Formula; Space group; Case; Theory; Remark; Result
an isolated pair of neutral Na and Bi atoms; -; lowest electronic state found, relative to the separate atoms; scalar-relativistic Hartree-Fock; "not checked against measurements; lacks spin-orbit coupling, which matters here"; "interaction energy ΔE_int at 0.9 Å 195.6 eV; interaction energy ΔE_int at 1 Å 125.8 eV; interaction energy ΔE_int at 1.1 Å 81.83 eV; interaction energy ΔE_int at 1.2 Å 54.33 eV; interaction energy ΔE_int at 1.3 Å 37.00 eV; interaction energy ΔE_int at 1.4 Å 25.86 eV"
monoclinic HfO2; P21/c; C on O's site, charge +3, spin 1/2, on the O site with 3 Hf at a mean 2.08 Å, about C1 symmetry, nucleus: O with 4 Hf at 2.12 to 2.28 Å, 2.52 Å from the atom with the most spin; HSE; -; atomic p spin population ρ_p (PAW sphere) 0.014 electrons
bare W(110) surface; -; "reaction SiH3(NiPr2) → SiH2(NiPr2)* + H* (SiH3(NiPr2) = (diisopropylamino)silane) at a full inhibitor layer of butanethiol (bound by BuSH → C4H9* + S* + ½ H2; 2.7 per nm²), less one molecule per cell,, 1.48 nm² supercell, gas pressure 10 Pa"; transition-state theory on rev-vdW-DF2//r²SCAN+rVV10; "not checked against measurements; assumes that the H is carried off; from a constrained structure, not a true saddle; with estimated vibrations"; "log10 of the site-normalized net reaction rate in s⁻¹ at 150 °C, with competing channels neglected 4.3; log10 of the site-normalized net reaction rate in s⁻¹ at 250 °C, with competing channels neglected 4.3; log10 of the site-normalized net reaction rate in s⁻¹ at 350 °C, with competing channels neglected 4.3"
Si27C18O45H54 supercell representing low-k OSG (SiCOH) with 2 terminal methyls per 3 Si; -; reaction Si-O + CH3OH → Si-OCH3 + H-O of one molecule with one Si-O bond, for cleavage of one 1.63 Å bond selected for a low transition-state energy, where the attacked Si has 4 O neighbors and the departing O has 2 Si neighbors, with an Si–O–Si angle of 134°; PBE0-D3(BJ) on r²SCAN+rVV10 geometries; "not checked against measurements; the glass is a bond-switching model"; energy of the molecular precursor state relative to the gas-phase molecule plus the empty glass -0.49 eV
SiHMe(OEt)2 adsorbed on hydroxylated α-Al2O3(0001), with 15.3 bridging OH per nm²; -; coverage 0.73 per nm², intact; r²SCAN+rVV10 in VASP; not checked against measurements; E_ads (negative for stable adsorption) -1.09 eV
CuAl2 (copper dialuminide); I4/mcm, no. 140; P_i diffusion, along the [001] axis of most rapid transport, exposed to PH3 and H2 at 1 bar each, treated as a dilute solid solution with no compound precipitation; RPBE + harmonic transition-state theory on rescaled r²SCAN geometries and vibrations; not checked against measurements; "log₁₀[Φ/(atoms m⁻¹ s⁻¹)] at 100 °C 5.7; log₁₀[Φ/(atoms m⁻¹ s⁻¹)] at 400 °C 13.5; log₁₀[Φ/(atoms m⁻¹ s⁻¹)] at 800 °C 17.2"
CH3F on Ru(0001) with one hcp-hollow O per four surface Ru atoms in a (2×2) arrangement; -; molecular adsorption, coverage 0.99 nm⁻²; r²SCAN+rVV10; -; "net Bader charge of the adsorbate 0.01 e; work function change upon adsorption -0.74 eV"
AlH3(N(CH3)3) on the Al/Co-terminated CoAl(110) surface; -; -; rev-vdW-DF2; this method missed its lab check on binding energies; "harmonic ΔG_ads at 200 °C, 10 Pa -2.14 eV; harmonic ΔG_ads at 300 °C, 10 Pa -1.88 eV; harmonic ΔG_ads at 400 °C, 10 Pa -1.62 eV"
a-In–Ga–Zn–O with cation ratio In:Ga:Zn = 2:1:1; -; "In atom (bonded to 5 O; 2.56 Å from the defect) at interstitial H (charge -1; as a hydroxyl; nearest metals In at 2.5 Å, Zn at 2.5 Å, In at 2.6 Å, In at 2.6 Å and Zn at 2.7 Å)"; LAK on r²SCAN geometries; "such values missed their lab check, which had only other elements; a learned potential made the glass; metals trap two of the electrons, and in HSE06 such forms are almost never as stable as charge +1"; C_Q(¹¹⁵In) -111 MHz
ordered Hf0.5Zr0.5O2; Pc, no. 7; V_O, polar orthorhombic phase, Hf and Zr in alternate (001) planes, charge -1, spin 1/2, on the O site with 2 Hf and 2 Zr at a mean 2.19 Å, about C1 symmetry, nucleus: Zr with 6 O at 2.10 to 2.42 Å, with the most spin; r²SCAN on HSE06 geometries; "not checked against measurements; the sign means little, as η is near 1"; e²qQ/h (⁹¹Zr) -16.9 MHz
Ni(CH3C(O)CHC(CH2)O)(acac) adsorbed on Si-terminated NiSi2(111); -; acac: acetylacetonate; rev-vdW-DF2; "this method missed its lab check; some starts fell apart, so it may be short-lived"; formation energy (reference phases: Ni(s), CH4(g), H2O(g), H2(g)) 8.60 eV
Nb6 cluster on Cu(111); -; most favorable adsorption geometry found, cluster unreacted with the surface; RPBE; "the same calculation in r2SCAN+rVV10 missed its lab check; a larger cell may hold a lower, longer shape"; "island binding energy per atom with respect to well-separated adatoms (> 0 if bound) 2.01 eV; energy to remove one atom from the cluster as an isolated adatom 2.37 eV; energy per atom relative to the bulk metal 1.41 eV; average binding energy per atom of the supported cluster, free-atom reference (positive = bound) 4.97 eV; splitting energy into 4-atom + 2-atom adsorbed clusters 1.84 eV; splitting energy into 3-atom + 3-atom adsorbed clusters 2.01 eV"
non-crystalline InGaZnO4; -; "In atom (bonded to 5 O; 3.88 Å from the defect) at an O vacancy (charge 0; the missing O was bonded to 2 In and 1 Zn; nearest metals In at 1.7 Å, In at 2.0 Å, Zn at 2.6 Å, Ga at 3.4 Å and Ga at 3.7 Å)"; HSE06 on r²SCAN geometries; "such values missed their lab check, which had only other elements; a learned potential made the glass; the sign means little, as η is near 1"; C_Q(¹¹⁵In) -199 MHz
Zn-doped Pbcn HfO2 (9.38 cat.% Zn) with compensating O vacancies on 4.69% of O sites; -; fully relaxed Hf29Zn3O61 supercell, one special quasi-random structure; r²SCAN; not checked against measurements; energy relative to the polar orthorhombic Pca2_1 phase 80.4 meV per formula unit
migration of the rhodium self-interstitial along the Σ3 (111) symmetric grain boundary ([1-10] tilt axis) in CsCl-type RhAl; -; -; GGA-PBEsol; "not checked against measurements; the defect's lowest form includes an antisite, and might come apart"; segregation energy relative to the same defect in bulk RhAl (negative = favourable) -5.52 eV
organosilicate glass (SiCOH) with CH2 as a quarter of its bridges (modelled as Si32C16O48H32); -; reaction Si-O + H2O → Si-OH + H-O of one molecule with one Si-O bond, at one 1.64 Å bond picked as typical, with the attacked Si bonded to 2 O and 2 C, and the leaving O to 2 Si at an angle of 131° to the bond, in the product; r²SCAN+rVV10; the glass is a bond-switching model; "partial charge of the attacked silicon from Bader analysis 3.02 e; leaving O Bader charge -1.45 e; QTAIM charge of the molecule's O atom -1.47 e; QTAIM charge of the transferred H atom 0.64 e"
HF adsorption complex on fully NH-terminated TiN(111), the NH sitting in the following N layer positions; -; molecular adsorption, coverage 1.08 nm⁻²; r²SCAN+rVV10; "not checked against measurements; an idealized termination"; E_ads (negative for stable adsorption) -0.50 eV
gaseous AlH(OSiH3)⁻; -; singlet, anion of: hydrido(siloxo)aluminium; ωB97X-D3(BJ); -; "centre-to-ligand Al–H distance 1.731 Å; R_Al–O 1.811 Å; hydrogen–aluminum–oxygen angle 94 °"
single Ir atom adsorbed on Si(111) with a monolayer of F (one atop each top-layer Si atom); -; -; r²SCAN+rVV10; "it lies within the top layers, so is no ordinary adatom; may depend on the cell and k-mesh; an idealized termination"; "minimum adatom–Si distance in the ground-state adsorption geometry 2.35 Å; vertical distance above the outermost atom of the clean surface, at the minimum-energy site -1.82 Å; magnitude of the adatom's Hirshfeld magnetic moment (spin only) at the lowest-energy site 0.11 μB"
wurtzite zinc oxide; P63mc, no. 186; (V_Zn–N_O) defect complex, charge 0, spin 1/2, about C1 symmetry, nucleus: Zn with 3 O at 1.96 to 2.02 Å and 1 N at 1.99 Å, 1.99 Å from the atom with the most spin; r²SCAN on HSE06 geometries; this charge is never the stable one; spin density integrated over the atom's Voronoi cell 0.010 electrons
reactant adduct of the vapor-phase abstraction step Al(CH3)2Cl + CH3 → Al(CH3)2 + CH3Cl; -; in the doublet electronic state; ωB97X-D3(BJ); -; "distance between the Al and Cl atoms whose bond is broken in the reaction 2.13 Å; Al–Cl Mayer BO (bond cleaved in the reaction) 1.09; C-Cl internuclear distance for the bond formed in going from reactants to products 3.39 Å; Mayer bond order for the carbon–chlorine bond established in the course of the reaction 0.00"
bare C54-TiSi2(001); -; "reaction Ru(dmpd)2 → Ru(dmpd)* + dmpd* (with further changes of bonds; Ru(dmpd)2 = bis(2,4-dimethylpentadienyl)ruthenium), 1.57 nm² cell"; rev-vdW-DF2//r²SCAN+rVV10; "r2SCAN+rVV10 missed its lab check on barriers; a higher saddle may lie on the way; crowded by its periodic images; includes a rearrangement of the surface; other bonds change too; the adsorbed molecule has a nearly broken bond; the saddle may be that of another motion; the slab has a lower form"; activation barrier relative to the adsorbed state 1.78 eV
dissociation of adsorbed BH3 into adsorbed BH2 and H on O-precovered Mo(110) (8.0 O atoms per nm²); -; simulation cell of 1.12 nm² in the surface plane; harmonic transition-state theory on r²SCAN+rVV10//rev-vdW-DF2; "the same calculation in rev-vdW-DF2 missed its lab check on clean surfaces' barriers; the layer rearranges into a higher form than its reference, and a lower one may exist"; "log10 k_fwd (s⁻¹) at 200 °C 11.1; log10 k_fwd (s⁻¹) at 300 °C 11.5; log10 k_fwd (s⁻¹) at 400 °C 11.8"
hexagonal La2O3; P-3m1; interstitial H, charge +1, Cs symmetry, local vibrational mode: the highest of 3, mainly a stretch of O-H; r²SCAN; "the structure may be metastable in r2SCAN; rough, as the stretch pulls hard on its neighbours"; "H→D isotope shift of the defect's harmonic vibrational frequency -951.6 cm⁻¹; harmonic frequency ratio r = ω(H)/ω(D) for deuterium substitution of the defect's hydrogen 1.372; change in harmonic vibrational frequency on ¹⁸O labelling of one ¹⁶O lying 0.97 Å from the H of the defect -12.1 cm⁻¹"
m-zirconia; -; (O_i–H_i) defect complex, charge 0, spin 1/2, about C1 symmetry, nucleus: Zr with 8 O at 2.10 to 2.40 Å, 2.21 Å from the atom with the most spin; r²SCAN on HSE06 geometries; "this charge is never the stable one; the isotropic part lacks core polarization; in a test radical the isotropic part was over 25% off the all-electron value"; Zr-91 spin-dipolar hyperfine constant A_dip (A∥ = A_iso + 2A_dip) 0.52 MHz
gaseous In(iPr-amd); -; iPr-amd: N,N'-diisopropylacetamidinato; ωB97M-V//PBE0-D3(BJ); -; spin multiplicity of the ground state 1
non-crystalline Ga2O3; -; "Ga atom (with a share of the trapped electrons; neighbours O at 1.91, 1.93 and 1.95 Å; nearest metal Ga at 2.45 Å; 1.14 Å from the defect) at an O vacancy holding one H (charge -1; as H on metal; the missing O was bonded to 3 Ga; nearest metals Ga at 1.1 Å, Ga at 1.6 Å, Ga at 2.5 Å, Ga at 3.1 Å and Ga at 3.4 Å)"; HSE06 ΔSCF on r²SCAN geometries; "not checked against measurements; a learned potential made the glass; metals trap two of the electrons, and in HSE06 such forms are almost never as stable as charge +1; without the cell's charged background, about 0.2 eV higher per unit of positive charge"; ΔBE(Ga 2p) relative to the Ga mean in the defect-free film -0.12 eV
α-cristobalite SiO2(101) with 4.9 Q³ silanols/nm²; -; "O atom (in a molecule with no bond to the surface; bonded to C; accepting 2 H bonds from O) of intact adsorbed tBuCOOH, adsorbed at an areal density of 0.61/nm²"; r²SCAN ΔSCF on r²SCAN+rVV10 geometries; not checked against measurements; "core-level O 1s binding-energy shift (relative to O bonded to C in gaseous tBuCOOH) 0.17 eV; initial-state part of the O 1s shift (relative to O bonded to C in gaseous tBuCOOH) 1.09 eV; final-state (screening) part of the O 1s shift (relative to O bonded to C in gaseous tBuCOOH) -0.92 eV"
the reaction CN* → C* + N* on Rh(111) precovered with 4.0 C per nm²; -; 1.01 nm² cell; optB88-vdW//rev-vdW-DF2; "not checked against measurements; the layer rearranges into a higher form than its reference, and a lower one may exist"; ΔE_r (each adsorbed species calculated separately) 0.33 eV
gaseous MoCp(CO); -; name: carbonyl(cyclopentadienyl)molybdenum; ωB97M-V//ωB97X-D3(BJ); a ground state's spin is unsure; "ΔE_relax (cation, neutral geometry → cation geometry) -0.24 eV; anion energy change on optimisation from the neutral molecule's geometry -0.21 eV"
gas-phase ion-pair formation e⁻ + NHtBu → tBu⁺ + NH⁻ + e⁻; -; parent molecule: tert-butylaminyl radical; r²SCAN-D4//ωB97X-D3(BJ); not checked against measurements; thermodynamic energy threshold E_thr at 0 K 9.59 eV
aqueous oxidation of the Si-Si bond of SiH-Si at a corner of a ten-atom cage cut from silicon and capped with H, as on a (111) face (a cluster model of silicon) by HO2⁻; -; reactants plus 3 explicit H2O, etchant conc. 1 M, multistep oxidative route; LC-ωPBE-D3(BJ)/SMD//B3LYP-D4; this method missed its lab check; "ΔG_RC relative to isolated reactants (T = 25 °C) 31.3 kJ mol⁻¹; ΔG of TS1 for Si-O bond formation at 25 °C with respect to the separate reactants 39.6 kJ mol⁻¹; free energy of the intermediate before bond cleavage with respect to the isolated reactants at 25 °C 29.7 kJ mol⁻¹; relative free energy ΔG of transition state 2 (Si–O formation with rupture of Si–Si and O–O) at 25 °C with the separated reactants taken as zero 71.7 kJ mol⁻¹; G_rel of the product complex (25 °C, reference: infinitely separated reactants) -444.0 kJ mol⁻¹"